Simulation summary

HCOOH adsorbed on the Ru(0001) surface precovered with 4.9 × 10^14 C2H5/cm², 1.02 nm² cell
functional: optB88-vdW//rev-vdW-DF2
remark: the same calculation in rev-vdW-DF2 missed its lab check on clean surfaces; the layer has a lower arrangement that the search missed; the search may have missed a lower arrangement of the layer
adsorption energy (negative values indicate binding): -0.73 eV
change in adsorbate binding energy from the clean surface (positive = weakened, negative = strengthened): 0.13 eV

SiH3(NiPr2) on hydroxylated β-phase Ga2O3(010), 5.8 terminal and 5.8 bridging OH per nm², coverage 0.73 per nm², intact
functional: rev-vdW-DF2//r²SCAN+rVV10
remark: not checked against measurements
E_ads (negative for stable adsorption): -0.76 eV

Ni(dmap)2 adsorbed on Al/Ni-terminated NiAl(110) precovered with 4.9 C2H5 per nm², 1.64 nm² cell, dmap: 1-dimethylamino-2-propoxide
functional: optB88-vdW//rev-vdW-DF2
remark: the same calculation in rev-vdW-DF2 missed its lab check on clean surfaces
adsorption energy (negative values indicate binding): -1.10 eV

MoI4 adsorbed on Si-terminated tetragonal MoSi2(112) precovered with 4.0 N(CH3)2 per nm², 1.24 nm² cell
functional: r²SCAN+rVV10//rev-vdW-DF2
remark: the same calculation in rev-vdW-DF2 missed its lab check on clean surfaces; it may split as it lands
adsorption energy (negative values indicate binding): -0.75 eV

Zr(NMe2)4 adsorbed on bare monoclinic HfO2(001), coverage 0.95 per nm², intact
functional: RPBE-D3//r²SCAN+rVV10
remark: not checked against measurements; partly dissociated, with a bond stretched by over 18%; the clean slab may have lower forms
E_ads (negative for stable adsorption): -4.32 eV

N2O adsorbed on hydroxylated rutile SnO2(110), with 4.7 terminal OH and 4.7 bridging OH per nm², coverage 0.78 per nm², intact
functional: RPBE-D3//r²SCAN+rVV10
remark: not checked against measurements; depends on the slab's thickness
E_ads (negative for stable adsorption): -0.22 eV

CH3CH2I adsorbed on Ir(111) precovered with 2.5 Me-amd per nm², 1.61 nm² cell, Me-amd: N,N'-dimethylacetamidinate
functional: optB88-vdW//rev-vdW-DF2
remark: the same calculation in rev-vdW-DF2 missed its lab check on clean surfaces
adsorption energy (negative values indicate binding): -0.80 eV

octafluorocyclobutane adsorbed on bare Pd(111), coverage 0.95 per nm², intact
functional: rev-vdW-DF2
remark: the same calculation in r2SCAN+rVV10 missed its lab check
E_ads (negative for stable adsorption): -0.29 eV

Si2H6 on the Si-terminated (110) surface of Mo3Si precovered with 8.9 Cl/nm², 1.35 nm² cell
functional: rev-vdW-DF2
remark: this method missed its lab check on clean surfaces; an adsorbed state may be short-lived
adsorption energy (negative values indicate binding): -0.27 eV

Cl-precovered (4.8 atoms/nm²) Si termination of tetragonal WSi2(112) with one F adatom added, 1.24 nm² cell
functional: optB88-vdW//rev-vdW-DF2
remark: the same calculation in rev-vdW-DF2 missed its lab check on clean surfaces; the surface itself rearranges; the layer rearranges into a higher form than its reference, and a lower one may exist
adsorption energy (negative values indicate binding): -4.97 eV
change in adsorbate binding energy from the clean surface (positive = weakened, negative = strengthened): 0.67 eV

SiH3(NiPr2) on the α-cristobalite SiO2(101) facet with 4.9 F atoms per nm², coverage 0.61 per nm², intact
functional: HSE06-D3//r²SCAN+rVV10
remark: not checked against measurements
E_ads (negative for stable adsorption): -0.53 eV

OH adsorbed on hydroxylated monoclinic ZrO2(-111), with 2.3 terminal OH, 2.3 bridging OH and 2.3 H2O per nm², coverage 0.75 per nm², intact
functional: RPBE-D3//r²SCAN+rVV10
remark: not checked against measurements
E_ads (negative for stable adsorption): -1.17 eV

Ru(acac)2(CO)2 adsorbed on Al-terminated RuAl(100) precovered with 4.3 C2H5 per nm², 1.61 nm² cell, acac: acetylacetonate
functional: rev-vdW-DF2
remark: this method missed its lab check on clean surfaces
adsorption energy (negative values indicate binding): -1.62 eV

Ru(EtCp)2 on bare Ta(110), coverage 0.81 per nm², intact
functional: rev-vdW-DF2
remark: the same calculation in r2SCAN+rVV10 missed its lab check; partly dissociated, with a bond stretched by over 18%; at best metastable, as a reacted form is lower in r2SCAN+rVV10
E_ads (negative for stable adsorption): -3.51 eV

Al(N(CH3)2)I2 adsorbed on Al/Cu-terminated θ-CuAl2(101)
functional: r²SCAN+rVV10//rev-vdW-DF2
remark: the same calculation in rev-vdW-DF2 missed its lab check
adsorption energy (negative values indicate binding): -2.58 eV
formation energy relative to Al(s), CH4(g), NH3(g), HI(g) and H2(g): -2.75 eV

hexafluorobutadiene adsorbed on GaN(0001), with NH2 on three in four of the top Ga atoms and NH3 on the rest, coverage 0.95 per nm², intact
functional: r²SCAN+rVV10 in VASP
remark: not checked against measurements; the slab has an unscreened polarization field; at best metastable, as a reacted form is lower in r2SCAN+rVV10
E_ads (negative for stable adsorption): -0.52 eV

GaMe3 adsorbed on Si(100)-(2×1), with one Br on each dimer atom, coverage 0.85 per nm², intact
functional: r²SCAN+rVV10
remark: not checked against measurements; at best metastable, as a reacted form is lower in r2SCAN+rVV10
E_ads (negative for stable adsorption): -0.43 eV

acetylacetone (enol) adsorbed on chlorinated α-Al2O3(0001), with 5.1 terminal Cl and 5.1 bridging OH per nm², coverage 0.73 per nm², intact
functional: rev-vdW-DF2//r²SCAN+rVV10
remark: not checked against measurements
E_ads (negative for stable adsorption): -0.96 eV

ZrCl4(ads) on the clean (001) surface of tetragonal W2N isotypic with β-Mo2N, coverage 0.68 per nm², intact
functional: r²SCAN+rVV10
remark: this method missed its lab check; the surface is metastable, as it has a lower form
E_ads (negative for stable adsorption): -5.06 eV

octafluorocyclobutane adsorbed on chlorinated rutile TiO2(110), with 2.6 terminal Cl and 2.6 bridging Cl per nm², coverage 0.87 per nm², intact
functional: RPBE-D3//r²SCAN+rVV10
remark: not checked against measurements; depends on the slab's thickness
E_ads (negative for stable adsorption): -0.23 eV

Ta(NtBu)(NEt2)3 adsorbed on Ge(100)-(2×1), with one OH and one H on each dimer, and every OH on the same side of the row, coverage 0.39 per nm², intact
functional: ωB97M-V//r²SCAN+rVV10
remark: not checked against measurements; at best metastable, as a reacted form is lower in r2SCAN+rVV10
E_ads (negative for stable adsorption): -1.13 eV

Pt(MeCp)Me3 adsorbed on a free monolayer of WS2, coverage 0.72 per nm², intact
functional: rev-vdW-DF2//r²SCAN+rVV10
remark: not checked against measurements
E_ads (negative for stable adsorption): -0.54 eV

CH3OH(ads) on O-precovered Mo(110) with an O areal density of 8.0 × 10^14 cm⁻², 1.12 nm² cell
functional: rev-vdW-DF2
remark: this method missed its lab check on clean surfaces
adsorption energy (negative values indicate binding): -0.91 eV
change in adsorbate binding energy from the clean surface (positive = weakened, negative = strengthened): -0.07 eV

SiH4* on Si-terminated HfSi(210) (cell axes b < c < a)
functional: RPBE//rev-vdW-DF2
remark: the same calculation in rev-vdW-DF2 missed its lab check
adsorption energy (negative values indicate binding): -0.58 eV